At the GGA-PBEsol level, a periodically ordered alloy containing 1 Sc_W per 16 W lattice sites in tungsten [#229] (W₁₅Sc (Pm-3m), neutral cell) shows an average lattice parameter a referred to the host unit cell of 3.161 angstrom.